crystal, symmetry, case, functional, remark, substitution energy [eV]
RhSrBaO3, "C2/m, No. 12", "sulfur substituting for oxygen (site 2 of 3), 1 out of 18", vdW-DF2, doubtful: it includes the strain energy of another functional's geometry, 2.32
PtTiS2Se2, "Pm, No. 6", "tellurium substituting for selenium (next to 1 Pt and 2 Ti), 1 out of 8", optB88-vdW, doubtful: it includes the strain energy of another functional's geometry, 0.43